Computed values

At the r2SCAN level, Al5 Mn3 Y4 (P-6m2) shows a net magnetization of 0.00 μ_B/atom.
At the HSEsol level, (NO2)2Zr4(NO3)(PO4)2(OH)F10 (P1) shows a net magnetization of 0.00 μ_B/atom.
At the r2SCAN level, Fe9 Sn1 (P-1) shows a net magnetization of 2.35 μ_B/atom.
At the r2SCAN level, Ge6 Pt7 Sc4 (Im-3m) shows a net magnetization of 0.00 μ_B/atom.
At the r2SCAN level, Au2 La1 O1 (P4/nmm) (remark: the magnetic order is undecided) shows a net magnetization of 0.09 μ_B/atom.
According to r2SCAN, Ag2 Cu1 Hf1 (Fm-3m) has a net magnetization of 0.00 μ_B/atom.
According to r2SCAN, Hf4Ta3 (P6/mmm) has a net magnetization of 0.00 μ_B/atom.
At the r2SCAN level, Ge2 Mn2 Th1 (I4/mmm) shows a net magnetization of 0.00 μ_B/atom.
At the HSE06 level, GaAl(OH)2F4 (Imma) shows a net magnetization of 0.00 μ_B/atom.
At the r2SCAN level, Au1 Ga3 Pt1 Zn1 (P4/nmm) shows a net magnetization of 0.00 μ_B/atom.
At the r²SCAN+rVV10 level, Br2 Xe1 (Cmmm) shows a net magnetization of 0.00 μ_B/atom.
According to r²SCANh, pseudobrookite Ga2TiO5 has a net magnetization of 0.00 μ_B/atom.
According to r2SCAN, Ti4Cr2InSn (P-4m2) has a net magnetization of 0.11 μ_B/atom.
At the r2SCAN level, Cu2 Ga5 N1 O2 (Pmm2) shows a net magnetization of 0.00 μ_B/atom.
According to r²SCAN+rVV10, O7 Ru2 W1 (P21/c) has a net magnetization of 0.00 μ_B/atom.
According to r²SCAN+D4, O2 Te1 (P21/c) has a net magnetization of 0.00 μ_B/atom.
According to HSE06, Ag1 Mg2 O8 P2 (I4cm) has a net magnetization of 0.00 μ_B/atom.
At the r2SCAN level, La2 O5 Pt1 (I4/mcm) (remark: the magnetic order is undecided) shows a net magnetization of 0.25 μ_B/atom.
At the r2SCAN level, Al2 B2 Fe1 (P4/mbm) (remark: the magnetic order is undecided) shows a net magnetization of 0.00 μ_B/atom.
According to r2SCAN, Mo1 O4 Sn1 (C2) has a net magnetization of 0.00 μ_B/atom.
At the vdW-DF-cx level, I1 N1 Th1 (R-3m) shows a net magnetization of 0.00 μ_B/atom.
At the r2SCAN level, Ba1 N4 Ti2 Zn1 (R-3m) shows a net magnetization of 0.00 μ_B/atom.
At the r2SCAN level, In1 Ti1 (P4/mmm) shows a net magnetization of 0.00 μ_B/atom.
According to r2SCAN, Ga1 Hf1 N1 (Pm) has a net magnetization of 0.00 μ_B/atom.
According to HSEsol, Na2MgMn2P2F2 (I4/mmm) has a net magnetization of 0.00 μ_B/atom.
According to r²SCAN+rVV10, Bi1 Cu1 Se2 (P3m1) has a net magnetization of 0.00 μ_B/atom.
At the r2SCAN level, Co1 Pb4 Pd5 Se4 (P2/m) shows a net magnetization of 0.00 μ_B/atom.
According to HSE06+D3, Cl3 N3 S3 (P21/m) has a net magnetization of 0.00 μ_B/atom.
According to r2SCAN, Fe1 N2 Ni1 Sr2 (P42/mnm) has a net magnetization of 0.00 μ_B/atom.
At the r²SCAN+rVV10 level, La2FeRhTe6 (P21/c) shows a net magnetization of 0.33 μ_B/atom.
According to r2SCAN, HfTiSiO6 (P21212) has a net magnetization of 0.00 μ_B/atom.
According to r2SCAN, O5 Sr1 Te1 Ti1 (C2/c) has a net magnetization of 0.00 μ_B/atom.